Simulation summary

When Ag(100) on Ba3TiS5(001), coincidence cell 2 is calculated with r2SCAN+rVV10, the shortest distance across is 2.59 Å and the interface dipole is 0.627 eV.
We ran r2SCAN+rVV10 on R-3m Sb(0001) on Fd-3m La2Zr2O7(110) (remark: this method failed a lab check: work of separation) and found that its work of separation is 0.279 J/m².
When bcc W(100) deposited on TaON(11-1) is calculated with r2SCAN+rVV10 with HSE06 band edges (remark: this method failed a lab check: a barrier's change between two metals on one substrate), the electron barrier is 0.557 eV and the hole barrier is 2.52 eV.
We ran r2SCAN+rVV10 on Ia-3 Y2O3(110) on I-42d CuAlS2(110) and found that its work of separation is 1.79 J/m², its shortest distance across is 1.76 Å and its interface dipole is -3.32 eV.